Calculated properties

ordered Cd₀.₂₅Hg₀.₅Zn₀.₂₅Te₀.₅S₀.₅ (space group Cm, no. 8) / SOGGA11-X (remark: doubtful: it includes the strain energy of another functional's geometry) / CdHg₂ZnTe₄–CdHg₂ZnS₄ mixing energy (Cm endmembers as reference) 57.43 meV/atom